Within TASK on r²SCAN geometries, germanium-doped GaP (F-43m) with a dopant concentration of 7.7×10²⁰ atoms/cm³ (3.12% of the phosphorus replaced) (neutral dopants on a regular lattice, r2SCAN cell of the dopant-free crystal, SOC off) (remark: the same calculation in HSE06 missed its lab check) is found to have a m*_opt (holes) of 0.442 m0 and an intraband plasma frequency of 1.55 eV.

Within TASK on r²SCAN geometries, the P-4m2 phase of InAlP2 in which cadmium substitutes for 12.5% of the aluminum atoms (1.4×10²¹ dopants per cm³) (long-range-ordered alloy, regularly spaced neutral dopants, constrained to the pristine r2SCAN cell, no SO coupling) (remark: the same calculation in HSE06 missed its lab check; the band is ill-defined at some k-points; the mass is rough, as the band is strongly mixed) is found to have a m*_opt (holes) of 0.660 m0 and an intraband plasma frequency of 1.69 eV.

Within TASK on r²SCAN geometries, Si3Ge (P-4m2) doped with boron to 1.9×10²⁰ cm⁻³ (0.521% of the silicon sites) (ordered alloy, neutral dopants in periodic images, 4 Si neighbours, cell of undoped host at r2SCAN, -42m, no SOC) (remark: the same calculation in HSE06 missed its lab check; another form is close in energy, and other methods may prefer it) is found to have a m*_opt (holes) of 0.287 m0 and an intraband plasma frequency of 0.952 eV.